{"formula": "methylated a-SiO₂ (SiOCH model) with 2.8 Si-CH₃ and 1.4 OH per nm²", "case": "reaction CoCp(CO)2 → Co(C5H5)(CO)* + CO (CoCp(CO)2 = dicarbonyl(cyclopentadienyl)cobalt) at a full inhibitor layer of acetic acid (bound by AcOH + OH* → C2H3O2* + H2O; 0.7 per nm²), in-plane cell area 1.45 nm²", "xc": "r²SCAN+rVV10", "remark": "not checked against measurements; one patch of a glass that a learned potential made; the slab may have a lower form", "apparent activation energy relative to the separated reactants [eV]": 1.45, "activation barrier from the adsorbed state [eV]": 2.17, "ΔE‡ shift of the TS level by the inhibitor (inhibited − uninhibited, best site on each) [eV]": 0.23, "ΔE, separated reactants → adsorbed products [eV]": 1.39, "E(separated products) − E(separated reactants) [eV]": 1.62}
{"formula": "clean W(110)", "case": "reaction C3H7O* + H2 → iPrOH + H* at a full inhibitor layer of isopropanol (bound by iPrOH → C3H7O* + ½ H2; 4.0 per nm²), in-plane cell area 1.48 nm²", "xc": "optB88-vdW//r²SCAN+rVV10", "remark": "r2SCAN+rVV10 missed its lab check on layers' densities and losses; a barrierless path may exist; a higher saddle may lie on the way", "apparent activation energy relative to the separated reactants [eV]": 0.52, "max ΔE‡ from a minimum on the path [eV]": 1.69}
{"formula": "clean TiN(100) surface", "case": "reaction Ru(EtCp)(NC4H4) → Ru(EtCp)* + NC4H4* (Ru(EtCp)(NC4H4) = (ethylcyclopentadienyl)(pyrrolyl)ruthenium), in-plane cell area 1.16 nm²", "xc": "r²SCAN+rVV10", "remark": "this method missed its lab check on barriers; a higher saddle may lie on the way; an approximate top, which may be no true saddle", "apparent activation energy relative to the separated reactants [eV]": -0.54}
{"formula": "clean Mo(110)", "case": "reaction MoO2Br2 → MoOBr2* + O* at a full inhibitor layer of acetylacetone (enol) (bound by Hacac → C5H7O2* + ½ H2; 3.3 per nm²), in-plane cell area 1.54 nm²", "xc": "rev-vdW-DF2//r²SCAN+rVV10", "remark": "not checked against measurements; the top may be a constrained point on the way into the layer", "apparent activation energy relative to the separated reactants [eV]": 0.07, "ΔE‡ shift of the TS level by the inhibitor (inhibited − uninhibited, best site on each) [eV]": 5.07}
{"formula": "amorphous HfO2 with 6.7 OH per nm²", "case": "reaction O-H* + ZnEt2 → O-ZnEt* + C2H6 (ZnEt2 = diethylzinc) at a full inhibitor layer of (dimethylamino)trimethylsilane (bound by SiMe3(NMe2) + H* → SiC3H9* + C2H7N; 2.5 per nm²), less one molecule per cell,, 1.19 nm² cell", "xc": "r²SCAN+rVV10", "remark": "not checked against measurements; one patch of a glass that a learned potential made", "apparent activation energy relative to the separated reactants [eV]": -0.71, "activation barrier from the adsorbed state [eV]": 0.27, "ΔE‡ shift of the TS level by the inhibitor (inhibited − uninhibited, best site on each) [eV]": -0.26, "ΔE, separated reactants → adsorbed products [eV]": -2.22, "E(separated products) − E(separated reactants) [eV]": -1.81}
{"formula": "bare Co(0001)", "case": "reaction [C2H3O2]* + CoCp2 → C5H5* + [C2H3O2]Co(C5H5)* (CoCp2 = bis(cyclopentadienyl)cobalt) at a full inhibitor layer of acetic acid (bound by AcOH → C2H3O2* + ½ H2; 6.8 per nm²), 1.47 nm² cell", "xc": "rev-vdW-DF2//r²SCAN+rVV10", "remark": "not checked against measurements; a structure isn't fully relaxed; from a constrained structure, not a true saddle", "apparent activation energy relative to the separated reactants [eV]": 3.77}
{"formula": "clean Cu(111)", "case": "reaction Ru(EtCp)2 → C14H17Ru* + H* (by C-H scission; Ru(EtCp)2 = bis(ethylcyclopentadienyl)ruthenium) at a full inhibitor layer of butanoic acid (bound by nPrCOOH → C4H7O2* + ½ H2; 6.1 per nm²), in-plane cell area 1.48 nm²", "xc": "r²SCAN+rVV10", "remark": "not checked against measurements; a surface atom is drawn up, over an unknown barrier; from a constrained structure, not a true saddle", "apparent activation energy relative to the separated reactants [eV]": 3.85, "activation barrier from the adsorbed state [eV]": 4.37, "ΔE‡ shift of the TS level by the inhibitor (inhibited − uninhibited, best site on each) [eV]": 3.89}
{"formula": "bare Ru(0001)", "case": "reaction Hf(MeCp)2Me2 → Hf(MeCp)Me2* + MeCp* (Hf(MeCp)2Me2 = dimethylbis(methylcyclopentadienyl)hafnium) at a full inhibitor layer of aniline (bound by aniline → C6H6N* + ½ H2; 1.9 per nm²), 1.57 nm² cell", "xc": "rev-vdW-DF2//r²SCAN+rVV10", "remark": "not checked against measurements; from a constrained structure, not a true saddle; other bonds change too", "apparent activation energy relative to the separated reactants [eV]": 0.59, "activation barrier from the adsorbed state [eV]": 1.42, "ΔE‡ shift of the TS level by the inhibitor (inhibited − uninhibited, best site on each) [eV]": 2.95}
{"formula": "amorphous TiO2 with 4.1 OH per nm²", "case": "reaction Ru(acac)2(CO)2 → RuC12H14O6* (in which its C bonds to the surface's O; Ru(acac)2(CO)2 = bis(acetylacetonato)dicarbonylruthenium), 1.46 nm² cell", "xc": "rev-vdW-DF2//r²SCAN+rVV10", "remark": "r2SCAN+rVV10 missed its lab check on barriers; one patch of a glass that a learned potential made", "apparent activation energy relative to the separated reactants [eV]": 0.06}
{"formula": "amorphous Al₂O₃ (7.2 OH/nm²) after O-H* + RuCp2 → O-Ru(C₅H₅)* + CpH", "case": "reaction Ru(C5H5)* + H2 → RuH(C5H5)* + H* (with that H on an atom that held the fragment), in-plane cell area 1.11 nm²", "xc": "r²SCAN+rVV10", "remark": "not checked against measurements; one patch of a glass that a learned potential made; the slab has a lower form", "apparent activation energy relative to the separated reactants [eV]": 0.82, "ΔE, separated reactants → adsorbed products [eV]": 0.13}
{"formula": "a-Si₃N₄ slab terminated by NH₂ (4.3 nm⁻²) and NH (4.3 nm⁻²)", "case": "reaction N-H* + Ru(tmm)(CO)3 → N-Ru(CO)3(tmm·H)* (Ru(tmm)(CO)3 = tricarbonyl(trimethylenemethane)ruthenium) at a full inhibitor layer of pinacolborane (bound by HBpin + H* → BC6H12O2* + H2; 1.7 per nm²), less one molecule per cell,, in-plane cell area 1.16 nm²", "xc": "optB88-vdW//r²SCAN+rVV10", "remark": "not checked against measurements; its edge-sharing tetrahedra may be unusually reactive; one patch of a glass that a learned potential made; the slab has a lower form", "apparent activation energy relative to the separated reactants [eV]": 0.09, "activation barrier from the adsorbed state [eV]": 1.06, "ΔE‡ shift of the TS level by the inhibitor (inhibited − uninhibited, best site on each) [eV]": -0.05, "ΔE, separated reactants → adsorbed products [eV]": -0.39}
{"formula": "(0001) surface of wurtzite CoO bearing 5.7 bridging OH groups per square nanometre, representing cobalt native oxide", "case": "reaction O-H* + Hf(NO3)4 → O-Hf(NO3)3* + HNO3, in-plane cell area 1.40 nm²", "xc": "rev-vdW-DF2//r²SCAN+rVV10", "remark": "r2SCAN+rVV10 missed its lab check on barriers; a lower path may exist; this method nearly closes the oxide's gap", "apparent activation energy relative to the separated reactants [eV]": -1.19}
{"formula": "m-ZrO₂(1̄11) hydroxylated with 4.5 bridging OH nm⁻²", "case": "reaction O-H* + Zr(NMe2)4 → O-Zr(NMe2)3* + HNMe2 (Zr(NMe2)4 = tetrakis(dimethylamido)zirconium) at a full inhibitor layer of aniline (bound by aniline + OH* → C6H6N* + H2O; 2.3 per nm²), less one molecule per cell,, in-plane cell area 1.33 nm²", "xc": "r²SCAN+rVV10", "remark": "not checked against measurements; other bonds change too", "apparent activation energy relative to the separated reactants [eV]": -2.12, "activation barrier from the adsorbed state [eV]": 0.02, "ΔE‡ shift of the TS level by the inhibitor (inhibited − uninhibited, best site on each) [eV]": 0.46, "ΔE, separated reactants → adsorbed products [eV]": -2.27, "E(separated products) − E(separated reactants) [eV]": -2.34}
{"formula": "a-MoO₃ with 4.1 OH/nm² (Mo native oxide model)", "case": "reaction O-[C6H11]* + Ru(EtCp)2 → O-Ru(EtCp)* + [C6H11]EtCp (Ru(EtCp)2 = bis(ethylcyclopentadienyl)ruthenium) at a full inhibitor layer of 3-hexyne (bound by hexyne + H* → C6H11*; 2.7 per nm²), less one molecule per cell,, in-plane cell area 1.46 nm²", "xc": "HSE06-D3(BJ)//r²SCAN+rVV10", "remark": "not checked against measurements; one patch of a glass that a learned potential made", "apparent activation energy relative to the separated reactants [eV]": 3.47, "activation barrier from the adsorbed state [eV]": 4.32, "ΔE, separated reactants → adsorbed products [eV]": 1.67, "E(separated products) − E(separated reactants) [eV]": 1.26}
{"formula": "bare CoSi2(111), ending in a Si-Co-Si trilayer", "case": "reaction [C5H14NSi]* + Ru(tmm)(CO)3 → [C5H14NSi]Ru(tmm)(CO)2* + CO (Ru(tmm)(CO)3 = tricarbonyl(trimethylenemethane)ruthenium) at a full inhibitor layer of (dimethylamino)trimethylsilane (bound by SiMe3(NMe2) → SiC5H14N* + H*; 2.7 per nm²), 1.10 nm² cell", "xc": "r²SCAN+rVV10", "remark": "not checked against measurements; from a constrained structure, not a true saddle", "apparent activation energy relative to the separated reactants [eV]": 3.24, "activation barrier from the adsorbed state [eV]": 3.73}